First-principles data

formula	case	method	remark	result
amorphous SiO2 surface with an OH density of 4.1 nm⁻²	reaction O-H* + Co(iPr-amd)2 → O-Co(iPr-amd)* + HiPr-amd (Co(iPr-amd)2 = bis(N,N'-diisopropylacetamidinato)cobalt) at a full inhibitor layer of (dimethylamino)trimethylsilane (bound by SiMe3(NMe2) + H* → SiC3H9* + C2H7N; 2.8 per nm²), 1.45 nm² supercell, gas pressure 10 Pa	transition-state theory on rev-vdW-DF2//r2SCAN+rVV10	not checked against measurements; a higher saddle may lie on the way; from a constrained structure, not a true saddle; one patch of a glass that a learned potential made; the slab has a lower form; the true top may be higher; with estimated vibrations	Arrhenius activation energy at 250 °C, relative to the adsorbed state 2.86 eV; log10 of the surface reaction rate constant relative to the adsorbed state, k in s⁻¹, T = 250 °C -18.2; log10 of the reactive sticking probability at 250 °C -32.3
(2×2)-O/Ru(0001) with 1/4 ML of O at hcp sites	reaction HfCl4 → HfCl3* + Cl* at a full inhibitor layer of butanethiol (bound by BuSH → C4H9S* + ½ H2; 5.7 per nm²), supercell area of 1.76 nm²	rev-vdW-DF2//r2SCAN+rVV10	not checked against measurements; the inhibitors move aside, over an unknown barrier	energy of the adsorbed products relative to the separated reactants 1.74 eV
clean W(110) surface	reaction MoO2(acac)2 → MoO(acac)2* + O* (MoO2(acac)2 = bis(acetylacetonato)dioxomolybdenum) at a full inhibitor layer of (dimethylamino)trimethylsilane (bound by SiMe3(NMe2) → SiC5H14N* + ½ H2; 2.0 per nm²), 1.48 nm² supercell, gas pressure 10 Pa	transition-state theory on optB88-vdW//r2SCAN+rVV10	not checked against measurements; the inhibitors move aside, over an unknown barrier; with estimated vibrations	log10(net TOF / s⁻¹) at 150 °C, without competing reactions 1.6; log10(net TOF / s⁻¹) at 250 °C, without competing reactions 3.5; log10(net TOF / s⁻¹) at 350 °C, without competing reactions 3.3
O-terminated TiN(111) with 1 ML O on the sites of the next N layer and H on 1/3 of the O atoms	reaction O-H* + Mo(C6H6)2 → O-Mo(C6H6)(C6H6·H)*, supercell area of 0.93 nm²	r2SCAN+rVV10	this method missed its lab check on barriers; a lower path may exist; the path was followed in a higher electronic state	activation energy from the adsorbed state 1.96 eV
bare amorphous HfO2 surface	bis(ethylbenzene)molybdenum adsorbed, supercell area of 1.19 nm²	r2SCAN+rVV10	crowded by its periodic images; one patch of a glass that a learned potential made	shortest carbon–hafnium distance, from the molecule to the surface 2.62 Å; Bader charge of the adsorbate 0.09 e
Si0.5Ge0.5(100)-(2×1) slab with one Cl adsorbed on each atom of the surface dimers	reaction Cl* + Si3H8 → H* + SiH(SiH3)2Cl, 1.22 nm² supercell, gas pressure 10 Pa	transition-state theory on HSE06-D3(BJ)//r2SCAN+rVV10	r2SCAN+rVV10 missed its lab check on sticking probabilities; one random arrangement of the alloy	Arrhenius activation energy at 250 °C, relative to the adsorbed state 1.37 eV; log10 of the surface reaction rate constant relative to the adsorbed state, k in s⁻¹, T = 250 °C -2.4; lg(k_rev/s⁻¹), T = 250 °C -4.0; log10 of the reactive sticking probability at 250 °C -15.5
clean Cu(111) surface	reaction [C12H28NSi]* + HfCp(NMe2)3 → NMe2* + [C12H28NSi]Hf(C5H5)(NMe2)2* (HfCp(NMe2)3 = (cyclopentadienyl)tris(dimethylamido)hafnium) at a full inhibitor layer of (dimethylamino)dimethyl(octyl)silane (bound by SiMe2(nOct)(NMe2) → SiC12H28N* + ½ H2; 1.3 per nm²), 1.48 nm² supercell, gas pressure 10 Pa	transition-state theory on optB88-vdW//r2SCAN+rVV10	not checked against measurements; with estimated vibrations	log10 of the surface reaction rate constant relative to the adsorbed state, k in s⁻¹, T = 250 °C -10.5
amorphous Al2O3 surface with an OH density of 7.2 nm⁻²	reaction O-[C3H9Si]* + InCp → O-In* + [C3H9Si]C5H5 (InCp = (cyclopentadienyl)indium) at a full inhibitor layer of (dimethylamino)trimethylsilane (bound by SiMe3(NMe2) + H* → SiC3H9* + C2H7N; 2.7 per nm²), 1.11 nm² supercell, gas pressure 10 Pa	transition-state theory on optB88-vdW//r2SCAN+rVV10	not checked against measurements; an unconfirmed saddle; one patch of a glass that a learned potential made; the slab has a lower form; with estimated vibrations	log10(net TOF / s⁻¹) at 150 °C, without competing reactions -20.3; log10(net TOF / s⁻¹) at 250 °C, without competing reactions -16.3; log10(net TOF / s⁻¹) at 350 °C, without competing reactions -13.6